Computed values

crystal; space group; functional; theoretical density [g/cm3]; signed distance to the hull of all other phases (positive above) [meV atom⁻¹]; cohesive energy [eV atom⁻¹]
Zn₄MgO₅; Cmc2₁; DFT (r2SCAN); 5.14; 20; 4.06